Computed values

## YAu$_{2}$AgGa$_{2}$ (space group #164)
r2SCAN+D3(BJ)+SOC results
density of states within about 0.2 eV of the Fermi energy: 0.422 states/eV per atom